Computed values

[r2SCAN meta-GGA] a-InGaO (In:Ga = 1:2), O atom (bonded to 3 Ga at 1.86 to 1.94 Å), pristine structure from quench run 6 (remark: such values missed their lab check; a learned potential made the glass): ¹⁷O quadrupole coupling C_Q (eQV_zz/h) = 5.93 MHz, quadrupole asymmetry parameter η = 0.28
[r2SCAN meta-GGA] non-crystalline In–Ga–Zn oxide with [In]:[Ga]:[Zn] = 3:2:1, O atom (bonded to 3 In and 1 Ga; 3.21 Å from the defect) at an O vacancy (charge 0; the missing O was bonded to 1 In, 1 Ga and 1 Zn; nearest metals Zn at 1.6 Å, Ga at 1.6 Å, In at 2.2 Å, Ga at 3.2 Å and Ga at 3.7 Å) (remark: such values missed their lab check; a learned potential made the glass; the sign means little, as η is near 1): ¹⁷O quadrupole coupling C_Q (eQV_zz/h) = -2.70 MHz, quadrupole asymmetry parameter η = 0.99
[HSE06 on r2SCAN geometries] non-crystalline In–Ga–Zn oxide with [In]:[Ga]:[Zn] = 2:3:1, O atom (bonded to 1 In and 2 Ga; 3.36 Å from the defect) at an O vacancy (charge +2; the missing O was bonded to 2 In and 2 Ga; nearest metals Ga at 2.2 Å, In at 2.4 Å, In at 2.5 Å, Ga at 3.0 Å and Ga at 3.3 Å) (remark: such values missed their lab check; a learned potential made the glass): ¹⁷O quadrupole coupling C_Q (eQV_zz/h) = 5.71 MHz
[LAK on r2SCAN geometries] non-crystalline In–Ga–Zn oxide with [In]:[Ga]:[Zn] = 1:4:1, O atom (bonded to 3 Ga; 2.94 Å from the defect) at an O vacancy holding two H (charge 0; as two H on metals; the missing O was bonded to 2 Ga and 1 Zn; nearest metals Ga at 1.8 Å, Ga at 2.4 Å, Zn at 2.6 Å, Ga at 3.0 Å and Ga at 3.6 Å) (remark: such values missed their lab check; a learned potential made the glass; includes a lasting rearrangement of the glass): ¹⁷O quadrupole coupling C_Q (eQV_zz/h) = 4.36 MHz
[HSE06 on r2SCAN geometries] Ga₂O₃ (amorphous), O atom (bonded to 3 Ga; 2.74 Å from the defect) at an O vacancy (charge +2; the missing O was bonded to 3 Ga; nearest metals Ga at 1.6 Å, Ga at 2.5 Å, Ga at 2.7 Å, Ga at 3.2 Å and Ga at 3.3 Å) (remark: such values missed their lab check; a learned potential made the glass): ¹⁷O quadrupole coupling C_Q (eQV_zz/h) = 2.64 MHz
[r2SCAN meta-GGA] non-crystalline In–Ga–Zn oxide with [In]:[Ga]:[Zn] = 1:1:4, O atom (bonded to 1 In and 3 Zn; 2.84 Å from the defect) at an O vacancy holding one H (charge +1; as H on metal; the missing O was bonded to 1 Ga and 2 Zn; nearest metals Ga at 1.8 Å, Zn at 2.1 Å, Zn at 2.8 Å, Zn at 3.2 Å and Zn at 3.3 Å) (remark: such values missed their lab check; a learned potential made the glass): ¹⁷O quadrupole coupling C_Q (eQV_zz/h) = -1.98 MHz, quadrupole asymmetry parameter η = 0.41
[r2SCAN meta-GGA] amorphous In-Zn oxide (In:Zn = 5:1), O atom (bonded to 4 In at 2.07 to 2.31 Å), defect-free, quenched sample 6 (remark: such values missed their lab check; a learned potential made the glass): ¹⁷O quadrupole coupling C_Q (eQV_zz/h) = -2.17 MHz, quadrupole asymmetry parameter η = 0.74
[HSE06 on r2SCAN geometries] amorphous Ga-Zn oxide (Ga:Zn = 1:2), O atom (bonded to 1 Ga and 3 Zn; 2.63 Å from the defect) at an O vacancy holding one H (charge -1; as H on metal; the missing O was bonded to 2 Ga and 1 Zn; nearest metals Zn at 1.8 Å, Ga at 1.9 Å, Ga at 2.1 Å, Zn at 2.7 Å and Ga at 3.4 Å) (remark: such values missed their lab check; a learned potential made the glass; metals trap two of the electrons, and in HSE06 such forms are almost never as stable as charge +1): ¹⁷O quadrupole coupling C_Q (eQV_zz/h) = -1.54 MHz
[HSE06 on r2SCAN geometries] non-crystalline In–Ga–Zn oxide with [In]:[Ga]:[Zn] = 1:3:2, O atom (bonded to 2 In, 1 Ga and 1 Zn; 3.42 Å from the defect) at interstitial H (charge -1; as a hydroxyl; nearest metals Ga at 2.3 Å, Zn at 2.4 Å, Zn at 2.7 Å, In at 2.8 Å and Ga at 2.8 Å) (remark: such values missed their lab check; a learned potential made the glass; metals trap two of the electrons, and in HSE06 such forms are almost never as stable as charge +1; includes a lasting rearrangement of the glass): ¹⁷O quadrupole coupling C_Q (eQV_zz/h) = 3.21 MHz
[HSE06 on r2SCAN geometries] non-crystalline In–Ga–Zn oxide with [In]:[Ga]:[Zn] = 1:1:2, O atom (bonded to 1 In, 1 Ga and 1 Zn; to 1 In, 1 Ga and 2 Zn without the defect; 1.48 Å from the defect) at interstitial H (charge -1; as a hydroxyl; nearest metals Ga at 2.3 Å, Ga at 2.4 Å, In at 2.8 Å, In at 2.8 Å and Zn at 2.9 Å) (remark: such values missed their lab check; a learned potential made the glass; it may ionize in a larger cell; metals trap two of the electrons, and in HSE06 such forms are almost never as stable as charge +1; includes a lasting rearrangement of the glass): ¹⁷O quadrupole coupling C_Q (eQV_zz/h) = -4.06 MHz
[HSE06 on r2SCAN geometries] a-InGaO (In:Ga = 1:1), O atom (bonded to 4 In; 2.91 Å from the defect) at an O vacancy with one H 2.6 Å away (charge -1; as H on metal; the missing O was bonded to 2 In and 1 Ga; the metals nearest to the vacant site are Ga at 1.6 Å, In at 1.9 Å, In at 2.0 Å, Ga at 3.6 Å and In at 3.7 Å) (remark: such values missed their lab check; a learned potential made the glass; metals trap two of the electrons, and in HSE06 such forms are almost never as stable as charge +1): ¹⁷O quadrupole coupling C_Q (eQV_zz/h) = -3.93 MHz
[LAK on r2SCAN geometries] non-crystalline In–Ga–Zn oxide with [In]:[Ga]:[Zn] = 2:1:3, O atom (bonded to 2 In and 2 Zn; 2.95 Å from the defect) at an O vacancy with two H 3.6 and 3.9 Å away (charge +2; as one H on metal and a hydroxyl; the missing O was bonded to 1 In and 3 Zn; the metals nearest to the vacant site are Zn at 1.7 Å, Zn at 2.2 Å, Zn at 2.2 Å, In at 2.5 Å and Zn at 3.0 Å) (remark: such values missed their lab check; a learned potential made the glass): ¹⁷O quadrupole coupling C_Q (eQV_zz/h) = 4.81 MHz
[HSE06 on r2SCAN geometries] amorphous In-Zn oxide (In:Zn = 1:5), O atom (bonded to 1 In and 3 Zn; 2.58 Å from the defect) at an O vacancy holding one H (charge -1; as H on metal; the missing O was bonded to 2 In and 1 Zn; nearest metals In at 1.7 Å, Zn at 1.8 Å, In at 2.6 Å, Zn at 2.8 Å and In at 3.0 Å) (remark: such values missed their lab check; a learned potential made the glass; it may ionize in a larger cell; metals trap two of the electrons, and in HSE06 such forms are almost never as stable as charge +1; the sign means little, as η is near 1): ¹⁷O quadrupole coupling C_Q (eQV_zz/h) = -3.29 MHz
[r2SCAN meta-GGA] amorphous In2O3, O atom (bonded to 4 In at 2.14 to 2.29 Å) (the lower in coupling of 2 such), defect-free, quenched sample 5 (remark: such values missed their lab check; a learned potential made the glass): ¹⁷O quadrupole coupling C_Q (eQV_zz/h) = -0.53 MHz, quadrupole asymmetry parameter η = 0.40
[LAK on r2SCAN geometries] non-crystalline In–Ga–Zn oxide with [In]:[Ga]:[Zn] = 5:1:6, O atom (bonded to 1 In and 3 Zn; 3.38 Å from the defect) at an O vacancy (charge +2; the missing O was bonded to 1 In and 2 Zn; nearest metals In at 2.2 Å, Zn at 2.7 Å, Zn at 2.8 Å, Zn at 2.8 Å and Zn at 3.0 Å) (remark: such values missed their lab check; a learned potential made the glass; includes a lasting rearrangement of the glass): ¹⁷O quadrupole coupling C_Q (eQV_zz/h) = 1.89 MHz
[HSE06 on r2SCAN geometries] amorphous In-Ga-Zn oxide (In:Ga:Zn = 1:3:6), O atom (bonded to 1 In, 1 Ga and 2 Zn; 2.86 Å from the defect) at an O vacancy (charge +2; the missing O was bonded to 1 Ga and 2 Zn; nearest metals Zn at 1.8 Å, Ga at 2.4 Å, Zn at 2.5 Å, Zn at 2.7 Å and Ga at 2.8 Å) (remark: such values missed their lab check; a learned potential made the glass; includes a lasting rearrangement of the glass): ¹⁷O quadrupole coupling C_Q (eQV_zz/h) = 4.78 MHz